Simulation summary

[PBE+U] SrCuFeF6 (#163): magnetic moment per atom = 0.56 μB/atom
[r2SCAN meta-GGA] hcp cobalt metal (#194), under biaxial strain of +1.2% in the (0001) plane: magnetic moment per atom = 1.72 μB/atom [experiment: unstrained Co (hcp, P63/mmc): saturation moment per atom = 1.7 μB]
[DFT (PBE)] Mn2PCl (Cm): magnetic moment per atom = 0.00 μB/atom
[WC] CuAsF4 (Cmmm), at 8 GPa: magnetic moment per atom = 0.03 μB/atom